DFT results

Zn3N2 [R-3m] / r2SCAN / density ρ 6.27 g cm⁻³ / cohesive energy 2.72 eV per atom / N(EF) 0.09 per eV per atom; vs measured: Zn3N2 (cubic D5_3 type, Ia-3): density = 6.22 g/cm³
PtCs₂I₆ [Fm3̄m] / r2SCAN+rVV10 / magnetization M 0.00 μB per atom
CoCe₂Se₄ [P2₁] / r2SCAN / formation energy from the elements -1.63 eV per atom
SnAuMnNbSi [C2/m] / r2SCAN / mean atomic volume 18.1 Å^3/atom
Ni₃ZrSc₂Si₃ [P6̄m2] / r2SCAN / density ρ 5.55 g cm⁻³ / energy above the lowest-energy combination of other phases 69 meV atom⁻¹ / cohesive energy 5.48 eV per atom / N(EF) 0.56 per eV per atom
Sc2Sn [P-62m] / r2SCAN / G-modulus 36 GPa / Young's modulus (Y) 93 GPa
CoPr₃O₆ [Cmc2₁] / r2SCAN+U / formation energy from the elements -3.05 eV per atom
Fe₆Ni₅SiO₁₆ [P2/m] / r2SCAN / density ρ 5.43 g cm⁻³ / energy above the lowest-energy combination of other phases 14 meV atom⁻¹ / cohesive energy 5.28 eV per atom